Simulation summary

compound	case	method	remark	isotropic part of the ¹³⁹La hyperfine tensor [MHz]	anisotropic ¹³⁹La hyperfine coupling constant b (A∥ = a + 2b) [MHz]
A-type lanthanum oxide	nearest-neighbor Y(La)–Sr(La) pair, charge 0, spin 1/2, about C1 symmetry, nucleus: La with 7 O at 2.37 to 2.76 Å, 4.42 Å from the atom with the most spin	PBEsol on HSE06 geometries	a lower, rearranged state exists; the isotropic part lacks core polarization	3.72	9.25